Simulation summary

formula  symmetry  system  method  remark  surface energy γ [J/m²]
PtAl4 (110)  I4/m, tetragonal  film 4.4 angstroms in thickness  DFT (PBEsol)  -  1.3
TiCo6Ge6 (10-11)  P6/mmm, hexagonal  film 3.8 angstroms in thickness  DFT-LDA  doubtful: it includes the strain energy of another functional's geometry  1.8
cubic BAs (110)  F-43m, cubic  film 8.4 angstroms in thickness  r2SCAN meta-GGA  -  1.6
Ga6AsP2Sb3 (10-10)  P31m, trigonal  film 6.2 angstroms in thickness  DFT-LDA  doubtful: it includes the strain energy of another functional's geometry  0.6
NaAlGe (100)  P4/nmm, tetragonal  film 10.4 angstroms in thickness  SevenNet-l3i5 (machine-learned potential)  -  0.4
hexagonal CdTe (11-20)  -  film 11.6 angstroms in thickness  DFT (PBE)  -  0.2
scheelite-type CaMoO4 (001)  I4_1/a, tetragonal  film 5.8 angstroms in thickness  DFT (PBE)  -  0.4
VSiC2 (11-20)  P3m1, trigonal  film 6.3 angstroms in thickness  DFT-LDA  doubtful: it includes the strain energy of another functional's geometry  2.6
ordered Sn0.5Si0.5O2 (100)  I-4, tetragonal  film 7.9 angstroms in thickness  DFT-LDA  -  0.6
Hf2TiN3 (001)  Immm, orthorhombic  film 4.7 angstroms in thickness  DFT (PBE)  -  2.9
AlGaO3 (11-20)  R3c, rhombohedral  film 7.3 angstroms in thickness  PBE+D4  doubtful: it includes the strain energy of another functional's geometry  2.0
fluorite-type BaCl2 (111)  -  film 12.5 angstroms in thickness  DFT (PBEsol)  -  0.2
Co2FeAl (110)  P4/mmm, tetragonal  film 4.0 angstroms in thickness  DFT (PBE)  -  2.1
KNaTe (001)  Pnma, orthorhombic  film 13.9 angstroms in thickness  DFT-LDA  doubtful: it includes the strain energy of another functional's geometry  0.3
B20 CoGe  P213  (001) surface, 9.3 Å film  PET-OMat-S (machine-learned potential)  -  1.3
T′-La2CuO4 (100)  I4/mmm, tetragonal  film 10.0 angstroms in thickness  PBEsol+D3(BJ)  doubtful: it includes the strain energy of another functional's geometry  1.5
MgCdO2  P4/mmm  (110) surface, 6.9 Å film  PW91  doubtful: it includes the strain energy of another functional's geometry  0.5
Sc2InN3 (10-10)  P-3m1, trigonal  film 5.6 angstroms in thickness  SevenNet-0 (machine-learned potential)  -  2.1
ordered Ge0.25Si0.75O2 (100)  Cmmm, orthorhombic  film 9.1 angstroms in thickness  DFT (PBE)  -  1.1
Zr2RuFeSe2  R3m  (11-20) surface, 8.4 Å film  DFT (PBE)  doubtful  1.2
ordered Hf0.5Ti0.5C (110)  P4/mmm, tetragonal  film 6.7 angstroms in thickness  DFT (PBEsol)  -  1.9
ordered In0.4Ga0.4Al0.2P (11-20)  R3m, rhombohedral  film 6.0 angstroms in thickness  DFT-LDA  doubtful: it includes the strain energy of another functional's geometry  1.0
CuAlH4 (100)  Cmmm, orthorhombic  film 8.8 angstroms in thickness  WC  doubtful: it includes the strain energy of another functional's geometry  1.0
PdNiGeSi (100)  Pmn2_1, orthorhombic  film 7.0 angstroms in thickness  r2SCAN meta-GGA  doubtful: it includes the strain energy of another functional's geometry  1.4
KO4I (001)  I4_1/a, tetragonal  film 9.7 angstroms in thickness  DFT-LDA  doubtful: it includes the strain energy of another functional's geometry  0.3
ordered In0.5Ga0.5N (010)  Pmc2_1, orthorhombic  film 5.9 angstroms in thickness  MACE-MPA-0 (machine-learned potential)  -  1.2
ordered Ge0.5Si0.5O2 (001)  P2_1, monoclinic  film 21.4 angstroms in thickness  DFT-LDA  doubtful: it includes the strain energy of another functional's geometry  1.7
CoNiSi4 (11-20)  R-3m, rhombohedral  film 7.5 angstroms in thickness  WC  doubtful: it includes the strain energy of another functional's geometry  1.8
NaO3Br (001)  P2_13, cubic  film 10.0 angstroms in thickness  DFT (PBE)  doubtful: it includes the strain energy of another functional's geometry  0.2
ordered Ga0.5Al0.5N (11-20)  R3m, rhombohedral  film 9.4 angstroms in thickness  CHGNet 0.3.0 (machine-learned potential)  -  1.3
HfTa2Si6 (001)  C222, orthorhombic  film 13.3 angstroms in thickness  PET-OMat-S (machine-learned potential)  -  1.9
Cu2Al3  P-3m1  (0001) surface, 15.0 Å film  PW91  doubtful: it includes the strain energy of another functional's geometry  1.1